Computed values

Task: estimate the r2SCAN result for dissolved Mo in RuAl in Pm-3m (chemical potentials bounded by the elemental phases or spontaneous vacancy formation, competing compounds not considered) (remark: this method missed its lab check; this route is in doubt).
Answer: equilibrium Ea for Ru-vacancy-assisted diffusion from the ground-state site, Ru-rich 5.90 eV, equilibrium activation energy for diffusion by the Al vacancy mechanism, relative to its most stable site (Ru-rich limit) 6.57 eV, equilibrium activation energy for diffusion by the Ru vacancy mechanism, relative to its most stable site (Al-rich limit) 2.43 eV and equilibrium Ea for Al-vacancy-assisted diffusion from the ground-state site, Al-rich 8.78 eV

Task: estimate the r2SCAN result for dissolved Mo in RuTi in Pm-3m (chemical potentials bounded by the elemental phases or spontaneous vacancy formation, competing compounds not considered) (remark: this method missed its lab check; this route is in doubt).
Answer: equilibrium Ea for Ru-vacancy-assisted diffusion from the ground-state site, Ru-rich 7.86 eV and equilibrium activation energy for diffusion by the Ru vacancy mechanism, relative to its most stable site (Ti-rich limit) 5.49 eV